* fivefold-coordinated site on the α-AlF$_3$ (01$\bar{1}$2) surface, ligand transfer F* + SiBr4 → Br* + SiFBr3, which hands Br to a top Al atom (originally bonded to 5 F), 1.92 nm² slab cell: RPBE//r²SCAN+rVV10 (remark: not checked against measurements; the ligand ends on another atom) ΔE$_{rxn}$ from the most strongly bound state found to the separated products -0.16 eV
* amorphous In-Ga-Zn oxide (In:Ga:Zn = 4:2:3), O atom (bonded to 3 In and 1 Zn; 3.11 Å from the defect) at an O vacancy with one H 3.5 Å away (charge -1; as H on metal; the missing O was bonded to 3 In and 1 Zn; the metals nearest to the vacant site are In at 1.9 Å, In at 2.2 Å, In at 2.2 Å, In at 2.4 Å and Zn at 2.9 Å): r2SCAN meta-GGA (remark: not checked against measurements; a learned potential made the glass; it may ionize in a larger cell; metals trap two of the electrons, and in HSE06 such forms are almost never as stable as charge +1; without the cell's charged background, about 0.2 eV higher per unit of positive charge; with the core hole its sign may differ) O 1s BE shift (initial state only) vs. mean O BE of the defect-free film -0.11 eV, defect-induced initial-state shift in the O 1s binding energy of the same atom 0.07 eV
* aqueous-phase substitution reaction [VO(C$_6$H$_5$O$_2$)(OH)(H$_2$O)$_2$]⁺ + C$_6$H$_6$O$_2$ → [VO(C$_6$H$_5$O$_2$)$_2$(H$_2$O)$_2$]⁺ + H$_2$O, ligand, in any protonation state: catecholate: ωB97M-V/SMD//B3LYP-D4 with 12 explicit outer waters (remark: not checked against measurements, and ωB97M-V/SMD's mean absolute error on binding constants is 2.5 log units) logarithmic equilibrium constant log K at 25 °C -1.7, standard reaction Gibbs energy at 25 °C 9.9 kJ mol⁻¹
* InGaZnO$_4$ in the amorphous phase, Ga atom (bonded to 4 O; 3.28 Å from the defect) at an O vacancy holding one H (charge -1; as H on metal; the missing O was bonded to 2 Ga and 1 Zn; nearest metals Ga at 1.4 Å, Zn at 1.9 Å, Ga at 2.3 Å, Ga at 3.0 Å and Zn at 3.4 Å): LAK on r²SCAN geometries (remark: such values missed their lab check; a learned potential made the glass; it may ionize in a larger cell; metals trap two of the electrons, and in HSE06 such forms are almost never as stable as charge +1) ⁷¹Ga NMR quadrupolar coupling parameter C_Q -10.9 MHz
* onefold-coordinated O atom bonded to a single Al near the interface of amorphous Al$_2$O$_3$ on monolayer MoS$_2$, 0.9 Å into the amorphous Al2O3 from interface 2, total charge 0, reaction: O-H → bare O + H on a nearby anion: r²SCAN+rVV10 (remark: one path at one site in one model; not checked against measurements) ΔE = E$_{final}$ − E$_{initial}$ 3.31 eV
* complex of Ni_W and a nearby H adatom in unsupported monolayer 2H-WSe$_2$: rev-vdW-DF2 (remark: not checked against measurements) binding energy for neutral pair from neutral constituents (positive means attraction) 2.09 eV
* lone Co adatom on the Pb-alloyed Cu(100) surface, with Pb in 25% of top-layer sites: transition-state theory on PBEsol with r²SCAN+rVV10's prefactor (remark: not checked against measurements; the adatom is metastable, as it's lower once it enters or rearranges the surface; the added element's arrangement is assumed) jump rate per path along the easiest diffusion direction at 25 °C 440 s⁻¹, jump rate per path along the easiest diffusion direction at 100 °C 44000 s⁻¹, jump rate per path along the easiest diffusion direction at 250 °C 8.2e+06 s⁻¹, jump rate per path along the easiest diffusion direction at 400 °C 1.5e+08 s⁻¹
* β-silicon nitride, hafnium-on-silicon substitution complexed with a vacancy on the nitrogen sublattice, N sublattice position coordinated by 3 Si atoms, mean separation 1.73 Å, total spin magnetization 0 μB (charge state -1), 1 μB (charge state -2), metastable state of the -2 defect: HISS (remark: this method missed its lab check) (1−/2−) thermodynamic transition level above the valence band edge 5.62 eV, (1−/2−) thermodynamic transition level below the conduction band edge 1.00 eV
* reconstructed clean C54-TiSi$_2$(001) after adsorption of 15.3 F per nm², reaction 1/2 F2(g) → F(surface), 1.57 nm² slab cell: RPBE//r²SCAN+rVV10 (remark: not checked against measurements; a rebuilt layer, which a real surface needn't reach) cumulative average reaction energy up to this coverage, starting from zero -3.78 eV, mean differential reaction energy over the coverage step from 11.5 per nm² to this coverage -3.62 eV
* TiAl (space group P4/mmm), L10 structure, in compression along [001], other stresses relaxed: r2SCAN meta-GGA (remark: past the first instability in r2SCAN) effective elastic modulus of the slowest sound wave at a compressive strain of 12% 13.7 GPa
* gallium antimonide, lead-on-gallium substitution: HSE06 + a hydrogenic model with r²SCAN's band mass (remark: an unsure finite-size correction; spin-orbit coupling matters here, and is left out; this method missed its lab check) (1+/0) thermodynamic transition level above the valence band edge 0.88 eV, donor ionization energy (1+/0) 0.00 eV
* GaAl3P4 (space group P-43m), Zn on Ga's site, an ordered alloy: r2SCAN meta-GGA nearest-neighbour distance d$_{NN}$ of Zn (neighbour: P), charge -1 2.37 Å, off-center displacement of Zn (charge state -1) 0.00 Å
* molybdenite (molybdenum disulfide) (space group No. 194), nitrogen-on-sulfur substitution complexed with a tungsten-on-molybdenum substitution, 2H polytype, at the measured lattice, charge -1, Cs symmetry, local vibrational mode: the 3rd highest of 4: DFT (PBEsol) harmonic frequency ω 542 cm-1
* free-standing ($\bar{1}$11) slab of monoclinic (P21/c) HfO$_2$ with 6 cation layers, Hf-site Nd doping in the second metal layer, 2 Nd and 1 vacant O site per 44 Å² of film, uncapped: one-shot HSE06 on r²SCAN+rVV10 orbitals and geometries (remark: not checked against measurements; includes a move of the O vacancy to the surface) Nd dopant solution energy vs. hexagonal Nd$_2$O$_3$ taken in and monoclinic HfO$_2$ expelled 0.444 eV per Nd
* the gas-phase protolysis TaH3Cp2 + CH3CH2OH → TaH3(CH3CH2O)Cp + CpH: ωB97X-D3(BJ) entropy of the singlet transition state relative to the separated reactants at 298 K and 1 bar -157.2 J/(mol K), ZPE contribution to ΔH‡ relative to the separated reactants on the singlet surface -10.5 kJ mol⁻¹
* silicon carbide (space group No. 216), Si-site Mg at a perfect (undissociated) screw dislocation, Burgers vector 1/2⟨110⟩, line along ⟨110⟩, core structure: glide set, reconstructed with a double period, one defect per 12.3 Å of line: r2SCAN meta-GGA d$_{NN}$(Mg), bulk, q = -1 2.06 Å, Löwdin partial charge of Mg in the bulk for the -1 charge state 1.55 e, Hirshfeld μ(Mg), bulk site, charge state -1 0.06 Bohr magnetons
* wurtzite-phase Zn$_{0.67}$Mg$_{0.33}$O in which sulfur occupies 8.33% of the anion positions, zero stress, single Zn$_{32}$Mg$_{16}$O$_{44}$S$_4$ SQS, lowest-energy unconstrained switching path found, 48 f.u. reversed: DFT-LDA (remark: not checked against measurements) ΔE$_{sw}$ (switching barrier) 59.1 meV per formula unit
* clean AlN(10$\bar{1}$0), band of the antisymmetric C-H stretch of CH3 bonded to N (mixed with the C-H stretch of CH3 bonded to N; the 3rd highest in wavenumber of 3 such; 2 modes per cell) at the reacting site after the step Hf(NMe2)4 → Hf(NMe2)3* + NMe2*, 0.9 nm² per periodic cell: HSE06-D3(BJ) (remark: the product may have lower forms) intensity-weighted average harmonic wavenumber 2988 cm-1
* 4H-SiC (P63mc) with a substitutional Tl concentration of 1.3×10²¹/cm³ (2.78% of C lattice sites), uncharged dopants in a regular array, each on a hexagonal site next to 4 silicon atoms, r2SCAN lattice as before doping, 3m symmetry at the dopant, SOC ignored: r2SCAN meta-GGA (remark: not checked against measurements; another form is close in energy, and other methods may prefer it) total magnetic moment per dopant 0.58 Bohr magnetons, Tl magnetic moment 0.12 Bohr magnetons, magnetic moment on the nearest neighbors of Tl 0.11 Bohr magnetons
* pre-reactive complex for gas-phase ligand exchange between MoHCl$_3$ and AlH$_3$ to form MoH$_2$Cl$_2$ and AlH$_2$Cl, triplet multiplicity: ωB97X-D3(BJ) length of the Mo–Cl bond that is cleaved in the reaction 2.24 Å, Mayer bond order of the Mo–Cl bond broken in the reaction 1.15, length of the Al–H bond that is cleaved in the reaction 1.69 Å, Mayer bond order of the Al–H bond broken in the reaction 0.49, r_Mo–H (bond formed during the reaction) 1.85 Å, MBO(Mo–H) for the bond formed during the reaction 0.44
* bare cubic TaN(100), distorted, C atom (bonded to 3 H and N; one of 10 alike) of intact adsorbed Ta(NMe2)5, coverage 0.65 per nm²: RPBE ΔSCF on r²SCAN+rVV10 geometries (remark: not checked against measurements; the thin slab distorts; the surface is metastable, as it has a lower form; partly dissociated, with a bond stretched by over 18%; the slab is probably too thin, so it may be 0.4 eV off) C 1s XPS chemical shift vs. C bonded to 3 H and N in gas-phase Ta[N(CH3)2]5 (adsorbate-free surface work function added) -1.41 eV
* solid Ti(C15H21N3Si)(NMe2)2 (C15H21N3Si has SMILES Cc1c(C)c(C)[c-]([Si](C)(C)[N-]c2ncccn2)c1C), molecular crystal, sp. gr. P21/c, Z(primitive) = 8: r²SCAN-D4//rev-vdW-DF2 (remark: the same calculation in rev-vdW-DF2 missed its lab check on differences between like compounds) electronic sublimation energy (no vibrational corrections) 123.0 kJ mol⁻¹, molar enthalpy of sublimation at T = 298 K, taken as the electronic sublimation energy minus 2RT 118.0 kJ mol⁻¹, D4 dispersion correction to the static sublimation energy 87.3 kJ mol⁻¹
* pre-reaction complex for the gas-phase abstraction reaction Nb(CH$_3$O)$_5$ + O → Nb(CH$_3$O)$_4$(HCHO) + OH, triplet multiplicity: r²SCAN-D4//ωB97X-D3(BJ) (remark: not checked against measurements) enthalpy relative to the separated reactants at 298 K -112.9 kJ mol⁻¹
* aluminum arsenide, titanium-on-aluminum substitution, ground-state structure at each charge state q: HSE06 hybrid DFT (remark: not checked against measurements) principal value of the isotropic elastic dipole tensor, P, for q = -1 and E$_F$ = E$_{VBM}$ (positive = expansive) 4.4 eV
* amorphous InGaO_x (In/Ga = 1/2), O atom (bonded to 4 In; 3.44 Å from the defect) at an O vacancy (charge +2; the missing O was bonded to 2 In and 1 Ga; nearest metals In at 2.2 Å, In at 2.3 Å, Ga at 2.8 Å, Ga at 3.3 Å and Ga at 3.5 Å): LAK on r²SCAN geometries (remark: such values missed their lab check; a learned potential made the glass; includes a lasting rearrangement of the glass) electric quadrupole coupling constant C_Q of the O-17 nucleus 4.55 MHz
* pristine Ir(111), band of the bend of IrH bonded to 9 Ir (2 modes per cell) at the reacting site before the step Cl* + H* → HCl (earlier: HCl dissociates at a bond to H), 1.0 nm² per periodic cell: r²SCAN+rVV10 (remark: not checked against measurements) per-cell infrared absorption intensity for light polarized normal to the surface 0.1 km/mol
* dissociation of adsorbed CH$_3$OH into adsorbed CH$_3$ and OH on Si-terminated ZrSi$_2$(021) (lattice parameters c < a < b): optB88-vdW//rev-vdW-DF2 (remark: the same calculation in rev-vdW-DF2 missed its lab check; a lower path, on which other bonds change too, may exist) activation energy from the adsorbed reactant 1.33 eV, apparent activation energy relative to the gas-phase reactant 0.56 eV
* amorphous InGaO_x (In/Ga = 3/1), O atom (bonded to 3 In and 1 Ga; 2.57 Å from the defect) at an O vacancy (charge +2; the missing O was bonded to 2 In and 2 Ga; nearest metals Ga at 2.0 Å, Ga at 2.1 Å, In at 2.6 Å, In at 2.7 Å and In at 3.6 Å): r2SCAN meta-GGA (remark: not checked against measurements; a learned potential made the glass; without the cell's charged background, about 0.2 eV higher per unit of positive charge; with the core hole its sign may differ) O 1s BE shift (initial state only) vs. mean O BE of the defect-free film 0.61 eV, defect-induced initial-state shift in the O 1s binding energy of the same atom 0.27 eV
* the reaction SiH3Cl* → SiH3* + Cl* on Ni/Si-terminated NiSi(111) precovered with 1.9 Me-amd per nm², 1.54 nm² cell, Me-amd: N,N'-dimethylacetamidinate: harmonic transition-state theory on RPBE//rev-vdW-DF2 (remark: the layer rearranges into a higher form than its reference, and a lower one may exist; the saddle has no imaginary mode on a rigid slab; the search may have missed a lower arrangement of the layer; a lower path, on which other bonds change too, may exist; the barrier may be too low, as DFT didn't follow the whole path; getting through the layer probably has a higher barrier) log10 k$_b$ (s⁻¹ per site, unit coverages) at 300 °C -8.7
* rutile tin dioxide, osmium-on-tin substitution, μ$_{tot}$(q = +1) = 3 μB, μ$_{tot}$(q = 0) = 2 μB: DD-r²SCAN generalized coordinate change ΔQ, charge states +1/0 1.46 amu^½ Å, ΔR$_{max}$ between charge states +1 and 0 0.07 Å
* dissociation of adsorbed Hf(CH$_3$)$_2$ to adsorbed Hf(CH$_3$) and CH$_3$ on Si-terminated HfSi(210) (lattice constants b < c < a): RPBE//rev-vdW-DF2 (remark: this method puts whole depositions too far uphill) reaction energy at infinite separation of the adsorbed species 1.17 eV
* WSi2 (space group I4/mmm), F migration by the interstitial mechanism: PBEsol on rescaled r²SCAN geometries (remark: not checked against measurements) diffusion barrier in the (001) plane without zero-point correction 0.27 eV, E$_m$ in the (001) plane (incl. r2SCAN ZPE) 0.24 eV